First-principles data

With PBE+D3(BJ), we obtain for a two-dimensional crystal of S1 Se1 W1 [Cm, monoclinic] (1 monolayer) a VBM depth below vacuum of 5.3 eV.